Computed values

When rhombohedral CuGaO6Sn2 (#146) is calculated with MS-PBEl, the theoretical band gap is 0.00 eV.
We ran r²SCAN on tetragonal AlAs5Ga2In2 (#119) (remark: without LO-TO splitting) and found that its highest zone-center phonon is 366 cm⁻¹.
When half-Heusler TiPtGe (F-43m) is calculated with GGA-PBEsol, the theoretical smallest direct gap is 1.806 eV.
When RbBaBi (P4/nmm) is calculated with PET-OMat-S+D3(BJ) (machine-learned potential) (remark: without LO-TO splitting), the highest zone-center phonon is 93 cm⁻¹.
When rhombohedral KNbO3 (#160) (biaxially strained by +1% in the (10-10) plane, cell otherwise fixed) is calculated with r²SCAN, the theoretical band gap is 2.81 eV.
We ran LDA on orthorhombic MoNbSi4V2 (#25) (remark: doubtful: it includes the strain energy of another functional's geometry) and found that its formation energy is -0.35 eV per atom.
When Pb2Zn3S3Se2 (R3m) is calculated with r²SCAN, the theoretical band gap is 0.82 eV.
We ran r²SCAN on orthorhombic BaCuSn (#44) (using the BaAgSn cell parameters) (remark: doubtful) and found that its phonon-limited resistivity at 300 K is 100.1 μΩ cm.
We ran HSE06+BSE on orthorhombic AsGaO4 (#20) (using the GaPO4 cell parameters) and found that its binding energy of the lowest direct exciton is 1.052 eV and its refractive index at 589 nm with excitons is 1.764.
When SrPt3Ga4 (P4/mmm) is calculated with HSE, the theoretical band gap is 0.00 eV.
When cubic BiN2SbSr6 (#225) is calculated with GGA-PBEsol, the volume is 27.5 Å³ per atom.
When orthorhombic CHf3O2 (#71) (biaxially strained by +2% in the (001) plane, cell otherwise fixed) is calculated with SCAN, the theoretical band gap is 0.00 eV.
We ran GGA-PBEsol on orthorhombic N4TiVW2 (#25) and found that its density of states within about 0.2 eV of the Fermi level is 0.324 states/eV per atom, its shear modulus (Hill average) is 233.8 GPa, its Young's modulus (Hill average) is 576.7 GPa, its Poisson's ratio (Hill average) is 0.233, its longitudinal speed of sound in a polycrystal is 7.673 km/s and its transverse speed of sound in a polycrystal is 4.525 km/s.
When tetragonal Pd2Ta5 (#139) (+0.8% (001) biaxial strain) is calculated with LDA, the theoretical band gap is 0.00 eV.
We ran r²SCAN+rVV10 on monoclinic B2Ni2Sc (#15) (using the YNi2B2 cell parameters) and found that its theoretical band gap is 0.00 eV.
We ran HSE12s+SOC on monoclinic Cd2Pb4S3Se3 (#12) and found that its theoretical smallest direct gap is 0.812 eV.
We ran HSE on SbSO (I4/mmm) (-2% uniaxial strain along [110]) and found that its energy relative to the unstrained cell is 4.600 meV/atom and its uniaxial stress, positive in tension is -4.285 GPa.
We ran GGA-PBEsol on BeMgGe2As4 (I-42m) and found that its volume is 21.9 Å³ per atom.
We ran r²SCAN on cubic Ag2InTa (#216) and found that its density is 11.53 g/cm³, its mean distance to the nearest neighbour is 2.882 Å, its lattice constant a is 6.655 Å and its mean distance from the Ta site to its 8 nearest neighbours is 2.882 Å.
Experimentally, unstrained Ag (Fm-3m) has a band gap of 0 eV (a metal, no gap). When 4H-Ag (ε_[11-20] = +1.2%, uniaxial) is calculated with r²SCAN, the theoretical band gap is 0.00 eV.
When SiZr (Pnma) is measured, the band gap is 0 eV (B27, metallic, no gap). When FeB-type SiZr is calculated with HSE, the theoretical band gap is 0.00 eV.
When triclinic GaN2Sc (#1) is calculated with TM, the energy of mixing from GaN and ScN in the F-43m structure is 71.69 meV/atom.
When Pd3Zn (P-6m2) is calculated with r²SCAN, the resistivity from phonons at 300 K (in the basal plane) is 4.931 μΩ cm, the resistivity from phonons at 300 K (along c) is 6.121 μΩ cm, the electron-phonon coupling constant λ is 0.161 and the electrons' mean free path at 300 K is 20.62 nm.
We ran HISS+SOC on tetragonal NiV (#123) and found that its density of states within about 0.2 eV of the Fermi level is 0.560 states/eV per atom and its mean Fermi velocity is 5.302 10⁵ m/s.